Formula; Symmetry; System; Method; Remark; ¹⁷O CQ [MHz]
monoclinic InGaZnO₄; P2/m, #10; defect pair of Hf incorporated on the In sublattice and a native O interstitial, Ga and Zn ordered in rows, charge +2, spin 1/2, on the In site with 6 O at a mean 2.19 Å, about Cs symmetry, nucleus: O with 1 O at 1.32 Å, 1 Ga at 2.22 Å and 1 Hf at 2.30 Å, part of the defect and with the most spin; PBEsol on HSE06 geometries; the sign means little, as η is near 1; 11.3